Simulation summary

At the ωB97X-D3(BJ) level, the transition state for the gas-phase protolysis reaction MoOCl4 + PH3 → MoO(PH2)Cl3 + HCl (singlet pathway) shows a forming H–Cl bond length of 1.60 angstrom and a Mayer's bond order for the nascent hydrogen-chlorine bond of 0.42.